Computed values

Si: silicon with 1 C, 1 P and 1 H added, and 1 Si removed, in charge state +2, structure c71c86; PBEsol; net change in energy since the start -1.19 eV